DFT results

[PBEsol+DMFT] K2LiCrF6 in Fm-3m, Ti incorporated on the Cr sublattice, 1 in 4: long-time d-shell moment in the paramagnet (maximum over sites) = 2.929 μB, maximum instantaneous local moment of a d shell = 3.009 μB
[PBEsol+DMFT] HfTaMn2 in P4/mmm: long-time d-shell moment in the paramagnet (maximum over sites) = 0.273 μB, maximum instantaneous local moment of a d shell = 1.845 μB
[PBEsol+DMFT] Fe13Ge3 in Pm-3m: long-time d-shell moment in the paramagnet (maximum over sites) = 2.419 μB, maximum instantaneous local moment of a d shell = 2.650 μB
[PBEsol+DMFT] RhAsS in Pca21, Ni incorporated on the Rh sublattice, 1 in 8: long-time d-shell moment in the paramagnet (maximum over sites) = 0.186 μB, maximum instantaneous local moment of a d shell = 1.166 μB
[PBEsol+DMFT] Ni3Ge2 in R-3m, (0001)-oriented surface, 12.2 Å film: long-time d-shell moment in the paramagnet (maximum over sites) = 0.076 μB, maximum instantaneous local moment of a d shell = 1.005 μB, effective mass enhancement = 1.326
[PBEsol+DMFT] CoZnSnO4 in Imma, neutral Zn on the Co site, 28-atom cell: long-time d-shell moment in the paramagnet (maximum over sites) = 2.865 μB, maximum instantaneous local moment of a d shell = 2.890 μB
[PBEsol+DMFT] TiIrZn2 in F-43m, Ta incorporated on the Ti sublattice, 1 in 8: long-time d-shell moment in the paramagnet (maximum over sites) = 0.243 μB, maximum instantaneous local moment of a d shell = 1.653 μB
[PBEsol+DMFT] rock-salt indium monoarsenide, Mo incorporated on the In sublattice, 1 in 16: long-time d-shell moment in the paramagnet (maximum over sites) = 0.180 μB, maximum instantaneous local moment of a d shell = 1.849 μB